{"formula": "Mg2Li", "sg": "#194", "case": "+2% uniaxial strain along [0001]", "xc": "GGA-PBE", "remark": "doubtful", "electronic DOS in a window of about ±0.2 eV centered on the Fermi energy [states/eV per atom]": 0.387}
{"formula": "Al2CuRu", "sg": "#65", "case": "-1.5% biaxial strain in the (100) plane, other dimensions held", "xc": "SCAN", "electronic DOS in a window of about ±0.4 eV centered on the Fermi energy [states/eV per atom]": 0.281}
{"formula": "BeBrCl", "sg": "#55", "case": "-3% uniaxial strain along [001], other dimensions held", "xc": "GW (G0W0@PBE)", "computed band gap [eV]": 8.1}
{"formula": "ordered Ge0.25Si0.75", "sg": "#156", "xc": "GGA-PBEsol", "bulk modulus B [GPa]": 88}